crystal & space group & case & functional & remark & substitution energy [eV] \\
\hline
NbIr & P4/mmm, no. 123 & Be-for-Ir substitution, site fraction 1/16 & r2SCAN-L & doubtful: it includes the strain energy of another functional's geometry & 1.25 \\
Ca$_2$AuCu & P4/mmm, no. 123 & Zn-for-Cu substitution, site fraction 1/8 & r²SCAN & - & -0.42 \\